Formula	Symmetry	Theory	Remark	Energy of mixing ΔE_mix (reference states: Li3Sb and Li3Bi, both in space group Fm-3m) [meV atom⁻¹]
Li12BiSb3	Pm-3m	HSE06	doubtful: it includes the strain energy of another functional's geometry	1.090